Computed values

| compound | symmetry | case | functional | remark | heat of formation [eV/atom] |
|---|---|---|---|---|---|
| monoclinic SnSb3Te6 | Cm | two-dimensional (2D) nanosheet, 1 layer | r2SCAN+D3(BJ) | - | -0.08 |
| trigonal Cu3Sc3SeS5 | P31m | - | vdW-DF2 | - | -1.40 |
| A15 Mo3Pt | Pm-3n | - | SevenNet-0 (machine-learned potential) | - | -0.23 |
| Rb2WClI5 | I4mm | - | PET-MAD-S 1.6 (machine-learned potential) | - | -1.04 |
| monoclinic Zr2Hf4CO2 | C2/m | - | LAK | doubtful: it includes the strain energy of another functional's geometry | -1.46 |
| K2TeBr4 | I4/mmm | - | DFT (PBEsol) | - | -1.24 |
| Co6Ni7Cu | P3m1 | - | AM05 | doubtful: it includes the strain energy of another functional's geometry | 0.01 |
| YbNi4P2 | P42/mnm | - | r2SCAN+rVV10 | doubtful: it includes the strain energy of another functional's geometry | -0.84 |